First-principles data

- (112)-oriented NbPtSi surface (Pnma): DFT-r2SCAN surface energy σ 2.0 J/m^2
- (100)-oriented CsCl-type RuSi surface (Pm-3m): DFT-PBE surface energy σ 1.8 J/m^2
- HfTi4Te4 (I4/m): DFT-r2SCAN net spin moment 0.0 μB per atom
- Ga2MoO6 (P-31m): r²SCAN+rVV10 net spin moment 0.0 μB per atom
- GdCuO3 (R-3c): DFT-r2SCAN E_f -2.2 eV per atom
- Cs2(HF2)I (P4/mbm): DFT-HSE06 calculated Eg^dir 5.17 eV
- (0001)-oriented KAs4O6I surface (P6/mmm): DD-RSH-CAM, with the vacuum from r²SCAN+rVV10 DD-RSH-CAM ionization potential 7.05 eV, electron affinity (EA) from the DD-RSH-CAM hybrid functional 2.54 eV
- Li–O complex in 400-nm-thick Ga20In16N36 with a doping concentration of 1×10¹⁷ cm⁻³: VASP (PBE+U) log₁₀ of the SRH-limited carrier lifetime -8.69 s, VOC 1.26 V
- H/Si2/Br under 1.5% compressive strain with a hole density of 8×10¹² cm⁻²: VASP (PBE, rigid bands) Stark shift of Eg -38 meV, gate voltage -0.527 V, gate-stack CET 1.73 nm
- Si: the Si(001) surface with 3 N and 2 O added, structure 16db6d: DFT-r2SCAN energy difference ΔE with respect to the starting configuration -0.31 eV
- WSe2 doped to 10^19.8 cm⁻³ with niobium and grown at 600 °C with the anion chemical potential a fraction 0.1 of the way from the anion-poor to the anion-rich limit: our DFT code (r²SCAN) common logarithm of the number of holes per cubic centimeter 19.80, acceptor ionization energy 0.0823 eV, chemical potential excess over saturation -0.353 eV
- GaHf11N12 (R3m): DFT-PBEsol E_f -1.7 eV per atom
- MoSe2, doped with 10^20.6 cm⁻³ Nb, grown at 1100 °C with anion share 0.8: HSE06 with charged-cell correction acceptor ionization energy 0.151 eV
- Ru(0001) + 1 B + 2 C (structure 954736): DFT-r2SCAN energy difference ΔE with respect to the starting configuration -1.46 eV
- KIO3 (P213): DFT-HSE06 calculated band gap 5.5 eV; vs experiment: KIO3 (P1): optical gap = 4.02 eV (single crystal, 298 K, optical absorption edge)
- Li2SrTiS4 (I-42m): DFT-r2SCAN ρ 2.67 g cm⁻³, decomposition energy ΔEd (compound minus competing phases) 38 meV/atom, cohesive energy Ec 4.42 eV per atom